Computed values

At the LDA level, gallium incorporated on the zinc sublattice (Ga_Zn) (site 3 of 3) in MgZn₃O₄ (Cc, No. 9) (1 out of 12) (remark: doubtful: it includes the strain energy of another functional's geometry) shows a substitution energy of -0.12 eV. According to vdW-DF, chromium incorporated on the silicon sublattice (Cr_Si) in TiSi₂ (P3₂12, No. 153) (1 out of 18) (remark: doubtful: it includes the strain energy of another functional's geometry) has a substitution energy of 1.51 eV. At the PET-OMat-S (machine-learned potential) level, iodine incorporated on the selenium sublattice (I_Se) (site 1 of 3) in BaYBSe₄ (P2₁/m, No. 11) (1 out of 16) shows a substitution energy of 0.70 eV. According to rVV10, bismuth incorporated on the hafnium sublattice (Bi_Hf) in HfVS₄ (P-3m1, No. 164) (1 out of 6) has a substitution energy of 5.28 eV. According to PET-OMat-S (machine-learned potential), gold incorporated on the magnesium sublattice (Au_Mg) in Mg₂ZrO₄ (I4₁/amd, No. 141) (1 out of 8) has a substitution energy of 7.13 eV. At the HSE06 level, Au substituting for Zn in MgHg2ZnS4 (R3m) (1 in 4) (remark: doubtful: it includes the strain energy of another functional's geometry) shows a substitution energy of 2.97 eV. At the r2SCAN level, molybdenum incorporated on the magnesium sublattice (Mo_Mg) in bridgmanite (MgSiO₃) (1 out of 8) (remark: doubtful: the cell isn't fully relaxed) shows a substitution energy of 7.01 eV. According to PET-OMAD-S (machine-learned potential), zinc incorporated on the germanium sublattice (Zn_Ge) (next to 4 Ge, 1 Nb, 5 Si and 4 Ti) in Ti₃NbGe₅Si₃ (P2, No. 3) (1 out of 15) has a substitution energy of 0.65 eV. At the r2SCAN level, rhenium incorporated on the manganese sublattice (Re_Mn) in Mn₂AlB₂ (P4/mbm, No. 127) (1 out of 12) (remark: doubtful: it includes the strain energy of another functional's geometry) shows a substitution energy of 0.21 eV. At the HSE06 level, gold incorporated on the silicon sublattice (Au_Si) in Ir₂Si (Pnma, No. 62) (1 out of 8) shows a substitution energy of 4.41 eV. According to HSE06, magnesium incorporated on the zinc sublattice (Mg_Zn) in chalcopyrite ZnSnP₂ (1 out of 8) (remark: doubtful: it includes the strain energy of another functional's geometry) has a substitution energy of -0.42 eV. According to MACE-MPA-0 (machine-learned potential), Pb substituting for Si in Cu2ZnSiSe4 (Pmn21) (1 in 4) has a substitution energy of 1.00 eV. According to PBEsol, S substituting for O (site 4 of 4) in K2ZnSi2O6 (C2221) (1 in 24) has a substitution energy of 2.69 eV. At the LDA level, tantalum incorporated on the copper sublattice (Ta_Cu) in delafossite ScCuO₂ (R-3m, No. 166) (1 out of 7) (remark: doubtful: it includes the strain energy of another functional's geometry) shows a substitution energy of 1.00 eV. At the optB88-vdW level, lead incorporated on the barium sublattice (Pb_Ba) in BaSr₃O₄ (Cmmm, No. 65) (1 out of 4) (remark: doubtful: it includes the strain energy of another functional's geometry) shows a substitution energy of 2.96 eV. According to HSE06, carbon incorporated on the nitrogen sublattice (C_N) in Ba₂RuZnN (P4/mmm, No. 123) (1 out of 6) has a substitution energy of 1.89 eV. At the SevenNet-l3i5 (machine-learned potential) level, copper incorporated on the gold sublattice (Cu_Au) (site 2 of 2) in SrAuAs (P-6m2, No. 187) (1 out of 12) shows a substitution energy of 0.39 eV. According to r²SCAN+rVV10, W substituting for Cr in CrFeIr2 (Pmm2) (1 in 8) (remark: doubtful: it includes the strain energy of another functional's geometry) has a substitution energy of -1.55 eV. At the r2SCAN level, nickel incorporated on the antimony sublattice (Ni_Sb) in Sb₂Se₂Te (R-3m, No. 166) (1 out of 26) (remark: doubtful: it includes the strain energy of another functional's geometry) shows a substitution energy of 0.57 eV. At the HSE06 level, N substituting for S in MnS (Cmc21) (1 in 16) (remark: doubtful: it includes the strain energy of another functional's geometry) shows a substitution energy of 10.54 eV. According to r2SCAN, titanium incorporated on the niobium sublattice (Ti_Nb) in NbPt₆In (P4/mmm, No. 123) (1 out of 4) has a substitution energy of -1.01 eV. At the PBEsol level, lead incorporated on the germanium sublattice (Pb_Ge) in SrRh₂SiGe (I4mm, No. 107) (1 out of 5) shows a substitution energy of 1.47 eV. At the r2SCAN level, lithium incorporated on the palladium sublattice (Li_Pd) in FeSi-type PdAl (1 out of 16) (remark: doubtful) shows a substitution energy of 1.25 eV. According to MACE-MPA-0 (machine-learned potential), Co substituting for Mn (site 1 of 4) in Mn (I-43m) (1 in 29) has a substitution energy of 0.07 eV. At the HSE06 level, germanium incorporated on the indium sublattice (Ge_In) in Sc₃InGaN₅ (R3m, No. 160) (1 out of 4) (remark: doubtful: it includes the strain energy of another functional's geometry) shows a substitution energy of 0.61 eV. According to vdW-DF3-opt2, zinc incorporated on the gallium sublattice (Zn_Ga) in BaIrGa₂ (P6₃/mmc, No. 194) (1 out of 16) has a substitution energy of 0.51 eV. At the HSE06 level, Sn substituting for Si in a sheet of SiTe2 (1 in 8) (remark: doubtful: it includes the strain energy of another functional's geometry) shows a substitution energy of -0.06 eV. At the PET-OMat-S (machine-learned potential) level, In substituting for Cr in NbCrN (P4/nmm) (1 in 8) shows a substitution energy of 2.05 eV. At the r²SCAN+rVV10 level, Sb substituting for Se (next to 4 Zn) in HgZn3Se2Te2 (P3m1) (1 in 8) shows a substitution energy of 1.93 eV. According to PBEsol, zirconium incorporated on the scandium sublattice (Zr_Sc) in Mg₂ScTaO₆ (R3, No. 146) (1 out of 4) has a substitution energy of 1.97 eV. At the r2SCAN level, arsenic incorporated on the silicon sublattice (As_Si) in SrNiSi₂ (R-3m, No. 166) (1 out of 16) shows a substitution energy of -0.12 eV. According to PET-OMat-S (machine-learned potential), silver incorporated on the tantalum sublattice (Ag_Ta) in cubic pyrochlore Ca₂Ta₂O₇ (1 out of 8) has a substitution energy of 12.05 eV.